crystal	case	method	remark	result
clean W(110)	reaction C11H26NSi* + H2O → C11H27NOSi + H* at a full inhibitor layer of (dimethylamino)dimethyl(octyl)silane (bound by SiMe2(nOct)(NMe2) → SiC11H26N* + CH3*; 1.3 per nm²), 10 Pa gas pressure, 1.48 nm² cell	transition-state theory on rev-vdW-DF2//r²SCAN+rVV10	r2SCAN+rVV10 missed its lab check on layers' densities and losses; crowded by its periodic images; the reference surface relaxed to a lower form	log10(k_−1/s⁻¹) for the reverse step at 250 °C -6.0; log10 of the reactive sticking coefficient at 250 °C -13.9
clean Ru(10-10)	reaction RuO4 → RuO3* + O*, 10 Pa gas pressure, 0.92 nm² cell	transition-state theory on optB88-vdW//r²SCAN+rVV10	r2SCAN+rVV10 missed its lab check on sticking probabilities; a higher saddle may lie on the way; its electronic state is in doubt; other bonds change too; r2SCAN+rVV10's magnetism here may be an artefact	log10(k_−1/s⁻¹) for the reverse step at 250 °C 10.2
clean TiN(100)	reaction C4H10O3P* + H2 → BuPO3H2 + H* at a full inhibitor layer of butylphosphonic acid (bound by BuPO3H2 → PC4H10O3* + ½ H2; 5.6 per nm²), 10 Pa gas pressure, 1.78 nm² cell	transition-state theory on rev-vdW-DF2//r²SCAN+rVV10	r2SCAN+rVV10 missed its lab check on layers' densities and losses; a higher saddle may lie on the way	log10(k_−1/s⁻¹) for the reverse step at 250 °C 10.1; log10 of the reactive sticking coefficient at 250 °C -28.8
clean Cu(111)	reaction 2 PC8H18O3* → PC8H18O2* + PC8H17O3* + HO* at a full inhibitor layer of octylphosphonic acid (bound by OctPO3H2 → PC8H18O3* + ½ H2; 5.4 per nm²), 1.48 nm² periodic slab model	transition-state theory on optB88-vdW//r²SCAN+rVV10	r2SCAN+rVV10 missed its lab check on layers' densities and losses; a lower path may exist; other bonds change too; the products may lie far above their lowest places; with estimated vibrations	log10(k_−1/s⁻¹) for the reverse step at 250 °C 8.6